Calculated properties

r²SCAN+rVV10 predicts that a film of hexagonal V2AlC(10-10) on rhombohedral CaGa2As2(11-20) (remark: this method failed a lab check: work of separation) has an ideal work of separation of 1.30 J m-2.
r²SCAN+rVV10 predicts that a film of rhombohedral Ni3Se2(10-11) on orthorhombic Ag3PS4(100) (remark: this method failed a lab check: work of separation) has an ideal work of separation of 0.752 J m-2.
r²SCAN+rVV10 predicts that R-3m Pt3Te4(0001) on R-3m PdCoO2(01-12) has an ideal work of separation of 0.847 J m-2, a minimum atom–atom distance between film and substrate of 2.51 Å and a work function of Pt3Te4 minus that of PdCoO2 of -0.312 eV.
r²SCAN+rVV10 predicts that Fm-3m Au(111) on P63/mmc Ta2AlC(0001) has an ideal work of separation of 4.20 J m-2, a minimum atom–atom distance between film and substrate of 2.67 Å and a work function of Au minus that of Ta2AlC of 0.0761 eV.
r²SCAN+rVV10 predicts that P-3m1 SrZn2As2(10-11) on P-3m1 CaCd2As2(10-11) has an ideal work of separation of 1.17 J m-2, a minimum atom–atom distance between film and substrate of 2.55 Å and an interfacial dipole energy of -0.210 eV.
r²SCAN+rVV10 gives Fd-3m Ge(110) on R-3m B(11-20) an ideal work of separation of 2.37 J m-2, a minimum atom–atom distance between film and substrate of 1.99 Å and an interfacial dipole energy of 0.463 eV.
r²SCAN+rVV10 predicts that Pm-3m RuAl(110) on Fm-3m Cu(110), fit 4 has an ideal work of separation of 3.76 J m-2, a minimum atom–atom distance between film and substrate of 2.44 Å and a work function of RuAl minus that of Cu of 0.234 eV.
r²SCAN+rVV10 gives a film of fcc Au(100) on rock-salt ThP(100) an ideal work of separation of 2.10 J m-2, a minimum atom–atom distance between film and substrate of 3.20 Å and a work function of Au minus that of ThP of 2.33 eV.
r²SCAN+rVV10 gives R-3m Bi2Te3(0001) on P21/c As2S3(010) an ideal work of separation of 0.258 J m-2, a minimum atom–atom distance between film and substrate of 3.39 Å and an interfacial dipole energy of -0.0998 eV.
r²SCAN+rVV10 gives P4/nmm Ta2Se(001) on Im-3m W(100), fit 3 an ideal work of separation of 1.95 J m-2, a minimum atom–atom distance between film and substrate of 2.44 Å and a work function of Ta2Se minus that of W of -0.706 eV.
r²SCAN+rVV10 predicts that a film of cubic NaBr(110) on monoclinic Cu2SiS3(010), coincidence cell 2 has an ideal work of separation of 0.299 J m-2, a minimum atom–atom distance between film and substrate of 2.39 Å and an interfacial dipole energy of -1.81 eV.
r²SCAN+rVV10 predicts that a film of cubic K2PdCl6(111) on rhombohedral La2GeI2(0001) has an ideal work of separation of 0.188 J m-2, a minimum atom–atom distance between film and substrate of 3.52 Å and an interfacial dipole energy of 0.912 eV.